formula	space group	system	method	remark	result
In2GaPBi2	P3m1	-	r2SCAN meta-GGA	-	cell volume per atom 32 Å³/atom
β-HfBaP2O8	-	-	r2SCAN meta-GGA	-	min. optical phonon freq. at Γ (imag. as negative) -64.93 cm-1; average high-frequency dielectric constant 2.853; mean long-wavelength refractive index 1.689; double refraction (n_e − n_o) 0.001
Pd5NiHf3Mg3	Cmm2	under 16 GPa pressure	vdW-DF3-opt2	-	computed band gap 0.0 eV
AgAu2In2	P-3m1	-	r2SCAN meta-GGA	-	enthalpy of formation -0.2 eV/atom
AlAuNb4C2	P-6m2	-	optB88-vdW	-	DOS within ~0.2 eV of E_F 0.383 states/eV per atom
Bi2CaBa2	P-3m1	-	r2SCAN meta-GGA	-	K_0 26 GPa
MgB2GeO6	R-3	-	r2SCAN meta-GGA	-	effective mass of electrons 1.05 m_e
InScK2Cl6	R-3	-	r2SCAN meta-GGA	doubtful	effective mass of electrons 1.95 m_e
In2B3N5	I-4m2	-	HSE06 hybrid DFT	without LO-TO splitting	ω_max(Γ) 1071 cm-1
Sr2AuAs	Fm-3m	-	PBE0	-	computed band gap 1.3 eV
CsCl-type AlRu	-	-	DFT-LDA	-	DOS within ~0.2 eV of E_F 0.757 states/eV per atom; average electron speed at the Fermi level 5.803 10⁵ m/s
Bi2Mg4O	I4/mmm	-	r2SCAN meta-GGA	-	cell volume per atom 20 Å³/atom
SnBa4SiO8	Pm	-	MACE-MPA-0 (machine-learned potential)	doubtful: the cell and its end members may not have kept one structure	alloy formation enthalpy from the P21/m parent compounds Ba2SiO4 and Ba2SnO4 23.07 meV/atom
RhCo4	I4/m	-	DFT-LDA	-	magnetization M 1.5 μB per atom
IrMo3	Pm-3n	+2% strain along the [111] axis, no transverse cell relaxation	DFT (PBEsol)	-	DOS within ~0.2 eV of E_F 1.143 states/eV per atom; energy difference ΔE with respect to the unstrained lattice 7.957 meV/atom; applied uniaxial stress (σ > 0 for tension) 8.130 GPa
HgSbP	P3m1	-	HSE12s+SOC	-	computed band gap 0.0 eV
AsPTe3	P2/m	-	HSE12s	-	computed band gap 0.3 eV
CoAsTe	Pmn21	-	PET-OMAD-S (machine-learned potential)	-	K_0 117 GPa
ordered In0.8Al0.2As	I-4m2	-	r2SCAN meta-GGA	-	min. optical phonon freq. at Γ (imag. as negative) 46.27 cm-1
InAl3P2As2	Pmm2	-	PET-OMAD-S (machine-learned potential)	-	Hill shear modulus 34.66 GPa; isotropic Young's modulus in the Voigt–Reuss–Hill (VRH) scheme 89.38 GPa; VRH Poisson's ratio 0.289; Vickers hardness predicted by an empirical model 5.234 GPa; isotropic aggregate V_P 5.614 km/s; transverse elastic wave velocity in the polycrystal 3.057 km/s
MnPtH6	R-3	-	r2SCAN+rVV10	-	magnetization M 0.0 μB per atom
ZnCdSr	P4/nmm	-	PET-OMat-S (machine-learned potential)	doubtful: it relaxed to a cell whose proportions differ from the given one's by over 8%; without LO-TO splitting	ω_max(Γ) 131 cm-1
CoTaGe	P63mc	-	DFT (PBEsol)	-	min. optical phonon freq. at Γ (imag. as negative) 116.5 cm-1
BaSrZr2O6	R3	-	DFT (PBEsol)	-	transverse elastic wave velocity in the polycrystal 2.927 km/s; Debye temperature from elastic constants 393.2 K
TeS2	C2	-	PBEsol on HSE06 bands + spin-orbit coupling	-	orientation-averaged electron mobility at 300 K 19.84 cm²/(V s); μ_p at 300 K (isotropic average) 53.36 cm²/(V s)
AgPtSc	I4mm	-	BEEF-vdW	-	computed band gap 0.0 eV
SnPb7Si4	P1	-	r2SCAN meta-GGA	-	cell volume per atom 31 Å³/atom
TiHf5S6	P-62m	under biaxial strain of -1% in the (0001) plane	HSE06 hybrid DFT	-	cell volume per atom 16 Å³/atom
Ir5ZrP	P4/mmm	-	vdW-DF3-opt2	-	enthalpy of formation -0.6 eV/atom
AlBN2	Pm	under 10 GPa pressure	HSE03	-	computed E_g^dir 4.173 eV
MgK2GeTe4	I-42m	using the K2MgSnTe4 cell parameters	r2SCAN meta-GGA	-	min. optical phonon freq. at Γ (imag. as negative) 56.30 cm-1
Si3CO8	C2	-	r2SCAN meta-GGA	-	ε_s 4